First-principles data

[rev-vdW-DF2] elementary step SiHCH3* + * → SiCH3* + H* on NiSi2(111) with Si termination (remark: not checked against measurements): reaction energy (each species adsorbed separately) = -0.04 eV
[rev-vdW-DF2//r²SCAN+rVV10] clean InP(001) with the (2×4) mixed-dimer reconstruction, neutral N atom on P's site, slab model with a 2.77 nm² lateral cell (remark: r2SCAN+rVV10 missed its lab check): segregation energy from the seventh atomic layer to the third atomic layer (negative if favourable) = -0.19 eV, segregation energy from the seventh atomic layer to the fifth atomic layer (negative if favourable) = -0.13 eV
[r²SCAN+rVV10] an adatom of Ti on free-standing monolayer InSe (remark: such values missed their lab check): transition level above valence band (+2/+1) = 0.17 eV, transition level below conduction band (+2/+1) = 1.90 eV, transition level relative to the vacuum level (+2/+1) = -6.10 eV, transition level above valence band (+1/0) = 0.96 eV, transition level below conduction band (+1/0) = 1.11 eV, transition level relative to the vacuum level (+1/0) = -5.31 eV
[r²SCAN with HSE06 band edges] α-aluminium oxide (space group R-3c, #167), Cr at an interstitial site (Cr_i), under the most favourable growth conditions for the dopant, Δμ_Cr = 0 eV relative to the elemental phase (remark: a lower state may be missing; the guest may have taken a host atom's site; an unsure finite-size correction; not checked against measurements): formation energy with Fermi level at valence band top (charge +4) = -7.79 eV, formation energy with Fermi level at valence band top (charge +3) = -6.93 eV
[PBE0-D3(BJ)//ωB97X-D3(BJ)] dissociative electron ionisation of an isolated PFCl2 molecule into PCl2⁺, atomic fluorine and 2 outgoing electrons (remark: not checked against measurements): thermochemical threshold energy at 0 K = 13.52 eV
[r²SCAN-D4//ωB97X-D3(BJ)] homogeneous gas reaction in which MoO2Br2 and AlH(CH3)2 swap ligands to yield MoH(O)2Br and Al(CH3)2Br (remark: not checked against measurements): reaction enthalpy at 298 K = -29.7 kJ/mol
[ωB97M-V//r²SCAN+rVV10] amorphous Si2N2O with surface coverages of 1.7 nm⁻² for NH2, 3.4 nm⁻² for OH and 3.4 nm⁻² for NH, reaction N-H* + Hf(NEtMe)4 → N-Hf(NEtMe)3* + HNEtMe (Hf(NEtMe)4 = tetrakis(ethylmethylamido)hafnium), 1.18 nm² of surface per supercell (remark: not checked against measurements; its edge-sharing tetrahedra may be unusually reactive; one patch of a glass that a learned potential made; the gaseous product is hardly bound there; the slab has a lower form): reaction energy (from the separated reactants to the adsorbed products) = -1.32 eV
[B3LYP-D4/C-PCM] second transition state of Si-O bond rupture in the wet etching of SiO2 by aqueous HF2⁻ (cluster model Si(OSiH3)2Cl-OSiH3), 3 further explicit waters, etchant at 1 mol/L, associative path; at this point: H transfer: Si-O distance (bond to the leaving group) = 1.818 Å, magnitude of the imaginary frequency = 77 cm-1
[r2SCAN] amorphous In-Ga-Zn oxide (In:Ga:Zn = 1:2:1), Ga atom (neighbours O at 1.82, 1.87, 1.89 and 1.89 Å; nearest metal Zn at 2.79 Å; 3.69 Å from the defect) at interstitial H (charge 0; as H on metal; nearest metals Zn at 1.6 Å, Ga at 2.6 Å, Zn at 3.2 Å, Ga at 3.4 Å and In at 3.4 Å) (remark: a learned potential made the glass; the structure isn't a minimum in HSE06; this method's Ga and In couplings were 30 to 70% too small in two measured radicals; the isotropic part lacks core polarization; this form is never the stable one in HSE06): isotropic ⁶⁹Ga hyperfine coupling = -38.0 MHz, principal ⁶⁹Ga hyperfine value (smallest in size) = -35.2 MHz, principal ⁶⁹Ga hyperfine value (middle in size) = -38.4 MHz, principal ⁶⁹Ga hyperfine value (largest in size) = -40.3 MHz
[r2SCAN] alpha-quartz silicon(IV) oxide (space group P3_221, #154), B-H pair (B_Si–H_i), charge 0, C1 symmetry, atom: the defect's B, with 3 O as neighbours: single-atom (Einstein) wavenumber (stiffest axis, with all other atoms held) = 1133 cm-1, single-atom (Einstein) wavenumber (middle axis, with all other atoms held) = 1092 cm-1, single-atom (Einstein) wavenumber (softest axis, with all other atoms held) = 534 cm-1
[RPBE//rev-vdW-DF2] CH2CHC on the (0001) surface of cobalt (remark: the same calculation in rev-vdW-DF2 missed its lab check): formation energy (against CH4(g) and H2(g)) = 4.27 eV
[HSE06] interstitial O in amorphous In-Zn-O with an In/Zn atomic ratio of 5/1, O_a–O_b peroxo species when q = 0, r(O_a–In) = 2.11, 2.27 Å, r(O_b–Zn) = 2.15 Å, r(O_b–In) = 2.23, 2.23 Å (remark: a learned potential made the glass; not checked against measurements, and a related check on crystals missed; the RPA puts such levels lower in energy; one site in one model): transition level below conduction band (0/-2) = 0.29 eV
[rev-vdW-DF2] free-standing 1T-ZrSe2 monolayer with F at the Se site (remark: a shallow level, mostly set by the cell's size; depends on the cell's size; such values missed their lab check): transition level above valence band (+1/0) = 0.32 eV, transition level below conduction band (+1/0) = 0.13 eV, transition level relative to the vacuum level (+1/0) = -5.44 eV
[scalar-relativistic r²SCAN] an isolated pair of neutral Ge and Y atoms, lowest electronic state found, classical scattering by the repulsive part of the potential, Y striking Ge at rest, by laboratory energy (remark: not checked against measurements): nuclear stopping cross section (at 222 eV) = 486 eV Å², nuclear stopping cross section (at 667 eV) = 886 eV Å², nuclear stopping cross section (at 2224 eV) = 1590 eV Å², nuclear stopping cross section (at 6672 eV) = 2530 eV Å²
[PBE0-D3(BJ)//ωB97X-D3(BJ)] gas-phase dissociation NiCl2(NMe3) → NiCl(NMe3) + Cl (remark: not checked against measurements): bond dissociation energy at 0 K = 3.48 eV
[r²SCAN on r²SCAN+rVV10 geometries] pristine (010) facet of Pnma NiSi (smallest lattice constant b), surface Si atom (bonded to 4 Ni, and to C of the adsorbate; 0.1 Å above the adsorbate-free surface's top heavy atom) beside intact adsorbed CF2, adsorbate coverage of 0.89 per nm² (remark: the thin slab distorts; the surface is metastable, as it has a lower form; at best metastable, as a reacted form is lower; a bond of the surface opens): Bader charge of Si (ground state) = 0.92 e, Bader charge of Si (with the core hole, counting its charge) = 0.02 e